First-principles data

Calculations on Mg2PRb2Sb in P4mm, No. 99 with TPSSh yield a calculated energy band gap of 1.9 eV.

Calculations on Mg6TeS5 in Pm with vdW-DF-cx yield a calculated energy band gap of 1.9 eV.